formula, space group, theory, remark, result
NaCrO2 (sodium chromium oxide), #166, PBEsol, -, average electron speed at the Fermi level 1.367 10⁵ m/s; largest local spin magnetic moment μ_spin 2.854 μB
ZnAl2, #164, PET-OMAD-S (machine-learned potential), without LO-TO splitting, ω_max(Γ) 281 cm-1